Calculated properties

Within AM05, a neutral Cu-on-Ni antisite (site 2 of 2) in Ni2CuAl3 (space group P21/m) (24-atom cell) is found to have an electronic density of states near the Fermi level (within about 0.4 eV) of 0.271 states/eV per atom.

A neutral v_Ni center in NiIrGe2Si2 (space group R-3m, rhombohedral) (24-atom cell) was studied in DFT (PBEsol), where its electronic density of states near the Fermi level (within about 0.4 eV) equals 0.315 states/eV per atom.

InAu2Hf2 (space group P4_2/mnm, tetragonal) was studied in DFT (PBEsol), where its electronic density of states near the Fermi level (within about 0.4 eV) equals 0.547 states/eV per atom, its arithmetic mean of the Voigt and Reuss shear moduli equals 63.87 GPa, its aggregate Young's modulus Y (VRH) equals 167.5 GPa, its c11 equals 208.9 GPa, its c12 equals 108.3 GPa and its c13 equals 115.2 GPa.

Within DFT (LDA), a neutral Si_C center in Ge2SiC (space group R3m, rhombohedral) (28-atom cell) is found to have an electronic density of states near the Fermi level (within about 0.4 eV) of 0.127 states/eV per atom.

Within optB88-vdW, a Ga_Al center (site 6 of 7) in Al11ZnTi4 (space group P4mm, tetragonal) (9.09% Ga) is found to have an electronic density of states near the Fermi level (within about 0.4 eV) of 0.368 states/eV per atom.

A Pd_W center in Rh3W (space group P6_3/mmc, hexagonal) (1 in 6) was studied in optPBE-vdW, where its electronic density of states near the Fermi level (within about 0.4 eV) equals 0.918 states/eV per atom.

Al3NiFe4 (space group Cmmm, orthorhombic) was studied in MS-PBEl (remark: doubtful), where its electronic density of states near the Fermi level (within about 0.4 eV) equals 0.803 states/eV per atom, its spin polarization near the Fermi level equals -7.23 % and its maximum spin magnetic moment on a single atom equals 1.158 Bohr magnetons.

Mo substituting for Nb in NbRu2Al (space group Fm-3m) (1 in 8) was studied in OFR2, where its electronic density of states near the Fermi level (within about 0.4 eV) equals 0.241 states/eV per atom.

Within DFT (PBEsol), Mn2Co4SiGe (space group P4/mmm) is found to have an electronic density of states near the Fermi level (within about 0.4 eV) of 0.396 states/eV per atom, a spin polarization near the Fermi level of 57.92 %, a maximum spin magnetic moment on a single atom of 3.048 Bohr magnetons, a MCA energy (positive for easy-axis anisotropy) of 0.002 meV atom⁻¹, a volumetric magnetocrystalline anisotropy K_mc (positive for easy axis, negative for easy plane) of 0.027 MJ/m³ and an element-resolved orbital moment for the most magnetic element of 0.015 Bohr magnetons.

Within SOGGA11, Co8NbTi3 (space group Cm, monoclinic) is found to have an electronic density of states near the Fermi level (within about 0.4 eV) of 1.464 states/eV per atom.

Within DFT (PBEsol), Ga3ZnCo4 (space group P4/mmm, tetragonal) is found to have an electronic density of states near the Fermi level (within about 0.4 eV) of 0.557 states/eV per atom.

ordered Sn0.5Si0.4Ge0.1 (space group Cm, monoclinic) was studied in DFT (r2SCAN), where its electronic density of states near the Fermi level (within about 0.4 eV) equals 0.067 states/eV per atom and its mixing enthalpy with respect to Cm SnGe and Cm SnSi equals 7.174 meV atom⁻¹.

A Na_Zr center (site 1 of 2) in ordered Hf0.5Zr0.375Ti0.125 (space group Pmn2_1, orthorhombic) (1 in 12) was studied in r2SCAN-L, where its electronic density of states near the Fermi level (within about 0.4 eV) equals 1.030 states/eV per atom.

Within r2SCAN+D3(BJ), a neutral Va_Mo center (site 1 of 3) in VMo3S5Se3 (space group P3m1, trigonal) (36-atom cell) is found to have an electronic density of states near the Fermi level (within about 0.4 eV) of 0.266 states/eV per atom, a spin polarization near the Fermi level of -16.35 %, a net spin magnetisation per cell of 2.864 Bohr magnetons and a maximum spin magnetic moment on a single atom of 0.957 Bohr magnetons.

A neutral v_Pd center (9-fold site) in Pd3Se (space group P1, triclinic) (32-atom cell) was studied in DFT (PBEsol), where its electronic density of states near the Fermi level (within about 0.4 eV) equals 0.504 states/eV per atom.

Within rMS-RPBEl, Fe5BrO8 (space group Pmm2) (far pair) (remark: doubtful: the run may have ended in a false, metastable or unconverged electronic or spin state) is found to have an electronic density of states near the Fermi level (within about 0.4 eV) of 0.472 states/eV per atom, a spin polarization near the Fermi level of -65.77 % and a net spin magnetisation per cell of 32.78 Bohr magnetons.